- Cr3Ta8O24 in Pmm2, No. 25: r2SCAN+U shear modulus 94 GPa, Young's modulus 243 GPa
- Ba4GaSn3 in Pmm2, No. 25: DFT (r2SCAN) shear modulus 18 GPa, Young's modulus 45 GPa